Computed values

formula & case & theory & remark & result \\
\hline
atomic C adsorbate/Ru(10-15) system & - & r²SCAN+rVV10//rev-vdW-DF2 & the same calculation in rev-vdW-DF2 missed its lab check & formation energy (reference species: CH$_{4}$(g), H$_{2}$(g)) 1.09 eV \\
In–P bond cleavage in InCl$_{2}$(H$_{2}$O)-PH$_{2}$ (a cluster model of InP) by HF in aqueous solution & plus 3 explicit H2O, etchant conc. 1 M, route beginning with attachment of the incoming group to the metal & ωB97M-V/SMD//B3LYP-D4 & this method missed its lab check; includes the metal's uptake of water; the metal may hold too few waters & Gibbs free energy of the product complex relative to the separated reactants at 25 °C 1.5 kJ/mol \\
aqueous species Co(H$_{3}$SiO$_{4}$)(H$_{2}$O)$_{5}$²⁺ & octahedral, singlet, ligand bound by 1 O, protonated at O ×3; ligand, in any protonation state: silicate & ωB97M-V/SMD//B3LYP-D4 with no outer waters & - & Co-O(ligand) bond order (Wiberg) 0.49; lowest Co–OH2 Wiberg bond index 0.28; maximum Co–OH₂ Wiberg bond index 0.36 \\
the gas-phase reaction GeCl2(NH3) → GeCl2 + NH3 & - & CCSD(T)//PBE0-D3(BJ) & not checked against measurements & enthalpy of bond dissociation at 298 K 80.4 kJ/mol \\